Computed values

Q: What does GGA-PBEsol give for a neutral S interstitial in BaCu3S3 (Pm-3n) (28-atom cell)?
A: The N(E) within ~0.4 eV of E$_F$ is 0.366 states/eV per atom.

Q: What does mBEEF give for Pb substituting for Si in ScAl2Si (I-4m2) (20% Pb)?
A: The N(E) within ~0.4 eV of E$_F$ is 0.352 states/eV per atom.

Q: What does HSE06 give for a neutral missing Ge atom (next to 7 Ge, 2 Si, 2 Ti and 3 W) in WTiSiGe$_3$ (No. 5) (36-atom cell)?
A: The N(E) within ~0.4 eV of E$_F$ is 0.284 states/eV per atom.

Task: estimate the LDA result for N substituting for S (site 2 of 4) in Hf2S2SeTe (P1) (1 in 8).
Answer: N(E) within ~0.4 eV of E$_F$ 0.244 states/eV per atom

Q: What does r²SCAN give for Ga substituting for Al in Y$_3$CuAl$_3$Si$_2$ (No. 157) (1 in 9)?
A: The N(E) within ~0.4 eV of E$_F$ is 0.384 states/eV per atom.

Q: What does HSE06 give for Ir2Si (Pnma)?
A: The N(E) within ~0.4 eV of E$_F$ is 0.338 states/eV per atom.

Task: estimate the r²SCAN result for K substituting for Ba in Ba$_2$IrO$_4$ (No. 139) (1 in 10).
Answer: N(E) within ~0.4 eV of E$_F$ 0.484 states/eV per atom

Task: estimate the GGA-PBEsol result for HfZrTi$_6$N$_8$ (No. 69).
Answer: N(E) within ~0.4 eV of E$_F$ 0.392 states/eV per atom and enthalpy of mixing ΔH$_{mix}$ from the Pmmm end members HfTi$_3$N$_4$ and ZrTi$_3$N$_4$ -0.167 meV/atom

Q: What does MVS give for In3AlAs4 (R-3m)?
A: The N(E) within ~0.4 eV of E$_F$ is 0.386 states/eV per atom.

Q: What does HSE06 give for Zr$_2$IrPtSi$_2$ (No. 31)?
A: The N(E) within ~0.4 eV of E$_F$ is 0.362 states/eV per atom.

Task: estimate the HSE06 result for Ti substituting for Y (next to 12 Si) in Y$_2$PtSi$_3$ (No. 191) (1 in 8).
Answer: N(E) within ~0.4 eV of E$_F$ 0.256 states/eV per atom

Task: estimate the HSEsol result for Ni3Ti-type TiPt$_3$.
Answer: N(E) within ~0.4 eV of E$_F$ 0.244 states/eV per atom